Computed values

PET-OMat-S (machine-learned potential) gives the Ta-W-Al compound TaWAl10 (P312) a formation energy of -0.16 eV per atom. MACE-MPA-0 (machine-learned potential) predicts that PbHfSiO5 (C2/c) has a formation energy of -2.85 eV per atom. DFT-r2SCAN predicts that the Ir-Ti-Al compound IrTi4Al5 (P4/mmm) has a formation energy of -0.56 eV per atom. rSCAN predicts that platinum cobalt silicide (PtCoSi4) (R-3m) (remark: doubtful: it includes the strain energy of another functional's geometry) has a formation energy of -0.40 eV per atom.